First-principles data

Crystal  Space group  Functional  Result
Ag2Au9La3  Immm, No. 71  r2SCAN  number of electrons in occupied 5d states per Au atom 9.7; band center ε_5d − EF of occupied Au states -4.62 eV
Ba2Sn4Sr3  P21/c, No. 14  r2SCAN  number of electrons in occupied 5p states per Ba atom 6.0; band center ε_5p − EF of occupied Ba states -13.82 eV; number of electrons in occupied 5s states per Sn atom 1.7; band center ε_5s − EF of occupied Sn states -6.60 eV; number of electrons in occupied 5p states per Sn atom 3.8; band center ε_5p − EF of occupied Sn states -1.15 eV
Ca3Cu2Ge3  Cmcm, No. 63  r2SCAN  number of electrons in occupied 3d states per Cu atom 9.7; band center ε_3d − EF of occupied Cu states -3.05 eV; number of electrons in occupied 4s states per Ge atom 1.6; band center ε_4s − EF of occupied Ge states -8.24 eV; number of electrons in occupied 4p states per Ge atom 3.7; band center ε_4p − EF of occupied Ge states -2.13 eV
C2H12BI3N2  P21/m, No. 11  r2SCAN+rVV10  number of electrons in occupied 2p states per C atom 3.1; centroid of the occupied C 2p PDOS (E_VBM = 0) -5.21 eV; number of electrons in occupied 1s states per H atom 0.6; centroid of the occupied H 1s PDOS (E_VBM = 0) -4.96 eV; number of electrons in occupied 2p states per B atom 2.1; centroid of the occupied B 2p PDOS (E_VBM = 0) -3.15 eV
C20H22Br2N2O2  P-1, No. 2  r2SCAN+rVV10  number of electrons in occupied 2p states per C atom 2.8; centroid of the occupied C 2p PDOS (E_VBM = 0) -5.01 eV; number of electrons in occupied 1s states per H atom 0.6; centroid of the occupied H 1s PDOS (E_VBM = 0) -5.80 eV; number of electrons in occupied 2p states per O atom 5.0; centroid of the occupied O 2p PDOS (E_VBM = 0) -3.36 eV
C15H14FNO2  P-1, No. 2  r2SCAN+rVV10  number of electrons in occupied 2p states per C atom 2.7; centroid of the occupied C 2p PDOS (E_VBM = 0) -5.10 eV; number of electrons in occupied 1s states per H atom 0.6; centroid of the occupied H 1s PDOS (E_VBM = 0) -6.07 eV; number of electrons in occupied 2p states per O atom 4.7; centroid of the occupied O 2p PDOS (E_VBM = 0) -3.99 eV
Cl2Eu7F12  P-6, No. 174  r2SCAN  number of electrons in occupied 5d states per Eu atom 0.7; centroid of the occupied Eu 5d PDOS (E_VBM = 0) -7.92 eV; number of electrons in occupied 4f states per Eu atom 7.0; centroid of the occupied Eu 4f PDOS (E_VBM = 0) -0.24 eV; number of electrons in occupied 3p states per Cl atom 5.4; centroid of the occupied Cl 3p PDOS (E_VBM = 0) -6.46 eV
Ir2SnTi  I4/mmm, No. 139  r2SCAN  number of electrons in occupied 5d states per Ir atom 8.1; band center ε_5d − EF of occupied Ir states -3.52 eV; number of electrons in occupied 3d states per Ti atom 2.8; band center ε_3d − EF of occupied Ti states -3.05 eV; number of electrons in occupied 5s states per Sn atom 1.3; band center ε_5s − EF of occupied Sn states -9.49 eV
BaEuMnS3  Cmcm, No. 63  r2SCAN+rVV10  number of electrons in occupied 5p states per Ba atom 6.0; band center ε_5p − EF of occupied Ba states -14.08 eV; number of electrons in occupied 5d states per Eu atom 1.6; number of electrons in occupied 4f states per Eu atom 6.8; band center ε_4f − EF of occupied Eu states -0.22 eV; number of electrons in occupied 3d states per Mn atom 5.4
Ba3Cl2O5Re  Cmcm, No. 63  r2SCAN  number of electrons in occupied 5p states per Ba atom 5.9; centroid of the occupied Ba 5p PDOS (E_VBM = 0) -13.09 eV; number of electrons in occupied 5d states per Re atom 4.1; centroid of the occupied Re 5d PDOS (E_VBM = 0) -6.35 eV; number of electrons in occupied 2p states per O atom 4.9; centroid of the occupied O 2p PDOS (E_VBM = 0) -4.55 eV
O9P3Sn  P312, No. 149  r2SCAN  number of electrons in occupied 5s states per Sn atom 1.2; centroid of the occupied Sn 5s PDOS (E_VBM = 0) -4.09 eV; number of electrons in occupied 5p states per Sn atom 0.8; centroid of the occupied Sn 5p PDOS (E_VBM = 0) -6.24 eV; number of electrons in occupied 3p states per P atom 1.1; centroid of the occupied P 3p PDOS (E_VBM = 0) -6.88 eV
GaNiO4Sc  Imma, No. 74  r2SCAN+U  number of electrons in occupied 3d states per Ni atom 8.2; centroid of the occupied Ni 3d PDOS (E_VBM = 0) -2.77 eV; number of electrons in occupied 3d states per Sc atom 1.2; centroid of the occupied Sc 3d PDOS (E_VBM = 0) -3.55 eV; number of electrons in occupied 4s states per Ga atom 0.5; centroid of the occupied Ga 4s PDOS (E_VBM = 0) -6.23 eV
CaCoLa3  Pm-3m, No. 221  r2SCAN  number of electrons in occupied 5d states per La atom 2.4; band center ε_5d − EF of occupied La states -1.34 eV; number of electrons in occupied 4f states per La atom 0.1; band center ε_4f − EF of occupied La states -1.18 eV; number of electrons in occupied 3d states per Co atom 7.9; band center ε_3d − EF of occupied Co states -2.03 eV
B2RuTa2  P4/mnc, No. 128  r2SCAN  number of electrons in occupied 5d states per Ta atom 3.8; band center ε_5d − EF of occupied Ta states -3.81 eV; number of electrons in occupied 4d states per Ru atom 7.1; band center ε_4d − EF of occupied Ru states -3.61 eV; number of electrons in occupied 2p states per B atom 2.6; band center ε_2p − EF of occupied B states -4.54 eV
Cs3LuO6Sb2  P-3m1, No. 164  r2SCAN  number of electrons in occupied 5s states per Sb atom 1.3; centroid of the occupied Sb 5s PDOS (E_VBM = 0) -6.66 eV; number of electrons in occupied 5p states per Sb atom 1.8; centroid of the occupied Sb 5p PDOS (E_VBM = 0) -3.21 eV; number of electrons in occupied 2p states per O atom 5.1; centroid of the occupied O 2p PDOS (E_VBM = 0) -2.18 eV
TiSbS2  C2/c  r2SCAN  number of electrons in occupied 3p states per S atom 4.6; band center ε_3p − EF of occupied S states -4.10 eV
BiRuS  P21/c, No. 14  r2SCAN  number of electrons in occupied 6s states per Bi atom 1.8; centroid of the occupied Bi 6s PDOS (E_VBM = 0) -10.90 eV; number of electrons in occupied 6p states per Bi atom 3.0; centroid of the occupied Bi 6p PDOS (E_VBM = 0) -3.01 eV; number of electrons in occupied 4d states per Ru atom 7.3; centroid of the occupied Ru 4d PDOS (E_VBM = 0) -2.35 eV
AlFeLa  C2/m, No. 12  r2SCAN  number of electrons in occupied 3p states per Al atom 2.2; band center ε_3p − EF of occupied Al states -2.05 eV
Cr5MnCo6  Cmmm  r2SCAN  number of electrons in occupied 3d states per Cr atom 5.2; band center ε_3d − EF of occupied Cr states -2.06 eV; number of electrons in occupied 3d states per Mn atom 5.7; band center ε_3d − EF of occupied Mn states -2.43 eV; number of electrons in occupied 3d states per Co atom 7.8; band center ε_3d − EF of occupied Co states -2.31 eV
FeNi3O16P4  Pm, No. 6  r2SCAN+U  number of electrons in occupied 3d states per Ni atom 8.0; band center ε_3d − EF of occupied Ni states -3.27 eV; number of electrons in occupied 3d states per Fe atom 5.6; band center ε_3d − EF of occupied Fe states -5.97 eV; number of electrons in occupied 3p states per P atom 1.0; band center ε_3p − EF of occupied P states -5.33 eV
Sc2CuAuSn2  Pm  r2SCAN  number of electrons in occupied 3d states per Sc atom 1.9; band center ε_3d − EF of occupied Sc states -2.26 eV; number of electrons in occupied 3d states per Cu atom 9.7; band center ε_3d − EF of occupied Cu states -3.84 eV; number of electrons in occupied 5d states per Au atom 9.5; band center ε_5d − EF of occupied Au states -5.74 eV
Al3Mg2Pt2  C2/m, No. 12  r2SCAN  number of electrons in occupied 5d states per Pt atom 9.2; band center ε_5d − EF of occupied Pt states -4.27 eV; number of electrons in occupied 3p states per Al atom 2.5; band center ε_3p − EF of occupied Al states -3.76 eV
AgAl2Pd2Sc  P-3m1, No. 164  r2SCAN  number of electrons in occupied 3p states per Al atom 2.3; band center ε_3p − EF of occupied Al states -3.32 eV
SrCa3Pb2  Pmc21  r2SCAN  number of electrons in occupied 6s states per Pb atom 1.8; centroid of the occupied Pb 6s PDOS (E_VBM = 0) -8.16 eV; number of electrons in occupied 6p states per Pb atom 4.5; centroid of the occupied Pb 6p PDOS (E_VBM = 0) -1.23 eV
ReTe2  P-1  r2SCAN+rVV10  number of electrons in occupied 5d states per Re atom 6.1; centroid of the occupied Re 5d PDOS (E_VBM = 0) -2.86 eV; number of electrons in occupied 5s states per Te atom 1.8; centroid of the occupied Te 5s PDOS (E_VBM = 0) -11.68 eV; number of electrons in occupied 5p states per Te atom 4.1; centroid of the occupied Te 5p PDOS (E_VBM = 0) -3.55 eV
Cr3Mn3Nb2O16  P1, No. 1  r2SCAN+U  number of electrons in occupied 3d states per Mn atom 4.8; centroid of the occupied Mn 3d PDOS (E_VBM = 0) -4.59 eV; number of electrons in occupied 3d states per Cr atom 4.0; centroid of the occupied Cr 3d PDOS (E_VBM = 0) -2.66 eV; number of electrons in occupied 4d states per Nb atom 2.5; centroid of the occupied Nb 4d PDOS (E_VBM = 0) -4.80 eV
chalcopyrite AgInS2  -  r2SCAN  number of electrons in occupied 4d states per Ag atom 9.8; centroid of the occupied Ag 4d PDOS (E_VBM = 0) -2.89 eV; number of electrons in occupied 5s states per In atom 0.9; centroid of the occupied In 5s PDOS (E_VBM = 0) -6.73 eV; number of electrons in occupied 5p states per In atom 1.5; number of electrons in occupied 3p states per S atom 4.8
Li3S4Sb  I-42m, No. 121  r2SCAN  number of electrons in occupied 5s states per Sb atom 1.3; centroid of the occupied Sb 5s PDOS (E_VBM = 0) -9.99 eV; number of electrons in occupied 5p states per Sb atom 2.4; number of electrons in occupied 3p states per S atom 4.9; centroid of the occupied S 3p PDOS (E_VBM = 0) -1.31 eV
CoO6SnSr2  P4/mmm, No. 123  r2SCAN+U  number of electrons in occupied 2p states per O atom 5.1; band center ε_2p − EF of occupied O states -2.67 eV
C20H12FeN8Pt  P-1, No. 2  r2SCAN+rVV10  number of electrons in occupied 3d states per Fe atom 6.5; centroid of the occupied Fe 3d PDOS (E_VBM = 0) -1.10 eV; number of electrons in occupied 5d states per Pt atom 8.6; centroid of the occupied Pt 5d PDOS (E_VBM = 0) -3.80 eV; number of electrons in occupied 2p states per C atom 2.6; centroid of the occupied C 2p PDOS (E_VBM = 0) -5.65 eV
C2InTeTi4  P-6m2, No. 187  r2SCAN  number of electrons in occupied 3d states per Ti atom 2.9; band center ε_3d − EF of occupied Ti states -2.45 eV; number of electrons in occupied 5s states per In atom 1.2; band center ε_5s − EF of occupied In states -5.35 eV; number of electrons in occupied 5p states per In atom 2.3; band center ε_5p − EF of occupied In states -2.61 eV
LaMnFeGe2  I-4m2  r2SCAN  number of electrons in occupied 3d states per Fe atom 6.7; band center ε_3d − EF of occupied Fe states -2.71 eV; number of electrons in occupied 4s states per Ge atom 1.4; band center ε_4s − EF of occupied Ge states -9.02 eV; number of electrons in occupied 4p states per Ge atom 3.2; band center ε_4p − EF of occupied Ge states -2.97 eV